DFT results

adsorbate-free Co (0001) facet, surface Co atom (bonded to H and 9 Co, and to Si of the adsorbate; 0.1 Å above the adsorbate-free surface's top heavy atom; one of 3 alike) beside the adsorbed product of the step SiH3* → SiH2* + H* (earlier: SiH4 dissociates at its bond to H), coverage = 1.19/nm2; r²SCAN+rVV10 (remark: the product may have lower forms); r(Co-H) 1.68 angstrom; min. Co-Co bond distance 2.44 angstrom; largest bonded Co–Co distance 2.56 angstrom; cobalt–silicon bond distance to the adsorbate 2.25 angstrom